Q: What does r2SCAN give for HfV₆Rh (P2₁/m)?
A: The largest atomic moment is 1.22 μB, the magnetisation is 0.00 T and the size of the spin polarisation at Fermi level is 0.00 %.

Task: estimate the r2SCAN result for the (010) facet of K₂Ba₃Nb₂Re₂O₁₃ (Cmcm).
Answer: surface energy 0.46 J/m2

Task: estimate the r2SCAN result for Cs₅Au₅HgBi₄ (P2/m).
Answer: formation energy -0.41 eV/atom

Task: estimate the r²SCAN+rVV10 result for Mg₂O(CN₂) (C2/m).
Answer: formation energy -1.50 eV/atom

Q: What does HSE06+D3 give for Cu₂CdGeTe₃Se (Cm)?
A: The bulk modulus in HSE06 is 60 GPa, the shear modulus in HSE06 is 23 GPa, the Young's modulus in HSE06 is 62 GPa, the mean sound speed is 2.17 km/s and the shear modulus of the softest plane and direction is 13.8 GPa.

Q: What does r²SCAN+DMFT at 600 K with a fixed double counting, paramagnetic give for NbV4CrAu2 (P-4m2) (double counting: fixed, bands: r2scan, kelvin: 600)?
A: The paramagnet's gap by DMFT is 0.0 eV, the paramagnet's largest lasting local moment along one axis by DMFT is 1.16 μB and the largest instantaneous local moment along one axis by DMFT is 2.32 μB.

Q: What does r²SCAN+rVV10 give for the (001) facet of FeTe₂ (C2/m) (remark: perhaps lowered by a distortion)?
A: The surface energy is 0.69 J/m2.

Task: estimate the r2SCAN result for zinc-blende BeSe.
Answer: formation energy -0.94 eV/atom

Q: What does r²SCAN+rVV10 give for HgGeMoBr₆ (C2/m)?
A: The net magnetic moment is 0.00 μB/atom.

Q: What does r²SCAN+DMFT at 600 K with a fixed double counting, paramagnetic give for Mn2Al5 (P4/mbm) (double counting: fixed, bands: r2scan, kelvin: 600)?
A: The paramagnet's gap by DMFT is 0.0 eV, the paramagnet's largest lasting local moment along one axis by DMFT is 1.56 μB and the largest instantaneous local moment along one axis by DMFT is 2.37 μB.

Q: What does r2SCAN give for Hf₄PtSi₅ (Cm)?
A: The net magnetic moment is 0.00 μB/atom.

Task: estimate the PBEsol result for Nb₃Fe₃C (Fd-3m).
Answer: volume 12.6 Å³/atom

Q: What does r2SCAN give for Zn3CoTaN4 (P21/c)?
A: The net magnetic moment is 0.00 μB/atom.

Q: What does r2SCAN give for Mg₃As₂ (P4₂/nmc)?
A: The formation energy is -0.74 eV/atom.
When Mg3As2 (phase not stated) is measured, the formation enthalpy is -88.8 kcal/mol (298 K).

Q: What does r2SCAN give for LiRhSn (P6₃/mmc)?
A: The net magnetic moment is 0.00 μB/atom.

Q: What does r2SCAN give for MgS (I4/mcm)?
A: The net magnetic moment is 0.00 μB/atom.